Calculations on Ca4S3 (space group R-3m) with r2SCAN+rVV10 yield an elastic constant (C11) of 91.8 GPa, an elastic constant (C12) of 27.3 GPa, an elastic constant (C13) of 24.7 GPa, an elastic constant (C33) of 93.6 GPa, an elastic constant (C44) of 23.3 GPa and an elastic constant (C14) of 0.5 GPa.

Calculations on Ga4Pd2CoY (space group R-3m) with r²SCAN yield an elastic constant (C11) of 207 GPa, an elastic constant (C12) of 105 GPa, an elastic constant (C13) of 67.3 GPa, an elastic constant (C33) of 148 GPa, an elastic constant (C44) of 48.4 GPa and an elastic constant (C14) of -27.9 GPa.